With PBEsol, we obtain for a single Rh adatom on Rh(111) under 1.5% of biaxial tension (remark: functionals disagree on its spin) a shortest distance to an Rh atom at the transition state of the lowest-barrier hop of 2.38 Å, a height above the topmost atom of the clean surface at the saddle point of the lowest-barrier hop of 1.86 Å, a Bader charge at the transition state of the lowest-barrier hop of 0.01 e and a magnitude of the Hirshfeld atomic spin population N↑ − N↓ of the adatom at the easiest hop's saddle point of 0.00 Bohr magnetons.